DFT results

compound; system; method; remark; result
a single Al adatom at an A step (with a square microfacet) of Re(0001); -; transition-state theory on r²SCAN+rVV10; this method missed its lab check on barriers; "rate per path of descending the step by a hop (25 °C) 1.8e+06 s⁻¹; rate per path of descending the step by a hop (100 °C) 3.4e+07 s⁻¹; rate per path of descending the step by a hop (250 °C) 9.3e+08 s⁻¹; rate per path of descending the step by a hop (400 °C) 5.9e+09 s⁻¹"
*TiF₄ + *H → *TiF₃ + *HF on C54-TiSi₂(111), Si-terminated, with 17.6 H/nm² preadsorbed; slab area 1.36 × 10⁻¹⁴ cm² per cell; RPBE//rev-vdW-DF2; "the layer has a lower arrangement that the search missed; the barrier may be too high, as the path starts above the reactants' lowest state; the surface itself rearranges; the layer rearranges into a higher form than its reference, and a lower one may exist; the search may have missed a lower arrangement of the layer; may include a further rebuilding of the surface; a lower path, on which other bonds change too, may exist; the clean surface's value is doubtful; the barrier may be too low, as DFT didn't follow the whole path; it binds differently on the clean surface"; energy of the transition state less that on the clean surface, both relative to the gas 1.49 eV